Crystal; Case; Method; ΔV_rel (q = +1, E_F = E_V) [Å³]; ΔV_rel (q = +1, E_F = E_C) [Å³]; Lower bound over defect orientations of the formation energy change per unit tensile biaxial strain in the (001) plane, charge +1, Fermi level at VBM [meV/%]; Biaxial strain coefficient of the defect formation energy ((001) plane, tensile positive), highest value over all orientations, charge state +1, Fermi energy at the valence-band edge [meV/%]; dE_f/dε for uniaxial stress ∥ [110] (ε > 0 in tension, q = +1, E_F = E_VBM, min. over orientations) [meV/%]; Formation energy change per unit tensile strain under [110] uniaxial stress, highest value over orientations, q = +1, E_F at the valence band maximum [meV/%]
c-silicon; S_{Si}–Cᵢ pair, most favourable atomic arrangement for each defect charge; DFT-HSE06; 6.1; 3.2; -136; 132; -75; 88